Crystal; Space group; Method; Linear dichroism in C K-edge XAS [Mb]; Energy of the first C K-edge peak below the conduction band minimum (BSE) [eV]
Freon 116; C2/m; BSE on r2SCAN; 25.43; 6.9
HgC4F6; P-1; BSE on r2SCAN; 20.50; 4.8
C6H2F4; P21/c; BSE on r2SCAN; 12.90; 4.6